optB88-vdW//rev-vdW-DF2 gives the surface reaction MoO((CH3)3CN)(ads) → Mo((CH3)3CN)(ads) + O(ads) on Mo(110) (remark: the same calculation in rev-vdW-DF2 missed its lab check; a ligand is bound by another atom than usual; the saddle has no imaginary mode on a rigid slab; the barrier may be too low, as DFT didn't follow the whole path; an earlier saddle may be higher) an activation barrier from the adsorbed reactant of 0.45 eV.

rev-vdW-DF2 predicts that the reaction cyclo[CH(CH(CH3)2)CH2CH2CH(CH3)CH2CH2]* → cyclo[C(CH(CH3)2)CH2CH2CH(CH3)CH2CH2]* + H* on Ru(0001) (remark: this method missed its lab check) has an activation barrier from the adsorbed reactant of 0.96 eV and an energy of the transition state relative to the gas-phase reactant of -0.14 eV.